Simulation summary

clean Ta(110), surface Ta atom (bonded to H and 10 Ta; level with the adsorbate-free surface's top heavy atom; one of 2 alike) beside the adsorbed product of the step BH3 → BH2* + H*, coverage 0.81 × 10¹⁴ cm⁻² / r²SCAN on r²SCAN+rVV10 geometries (remark: the product may have lower forms) / Bader charge of Ta (ground state): 0.09 e / Bader charge of Ta (with the core hole, counting its charge): -0.61 e / range of the initial-state Ta 4f7/2 shifts over the like atoms (highest less lowest): 0.16 eV